Simulation summary

Crystal, Symmetry, Method, Result
AlAsO4, P-62c, hybrid DFT (HSE06), calculated band gap 5.82 eV
Re(NH3)2O(OH)2·2H2O, P-1, HSE06+D3, calculated band gap 0.73 eV
Rh3Y2Si5, #15, DFT (r2SCAN), shear modulus 72 GPa; Young's modulus 186 GPa
(111) L21 MnCo2Ge surface, -, DFT (r2SCAN), surface energy 2.38 J/m2
(100) V2NbSi surface, #131, DFT (r2SCAN), surface energy 2.51 J/m2
NiCa4O5, #166, r2SCAN+U, density 3.92 g/cm³; energy above competing phases 40 meV/atom
TaPtGa, F-43m, DFT (r2SCAN), volume 18.1 Å³/atom
Al2Mn4B4O12Te, #121, r2SCAN+U, largest atomic moment 4.10 μB; magnetisation 0.00 T; lead of parallel spins over the best other order -15 meV per magnetic atom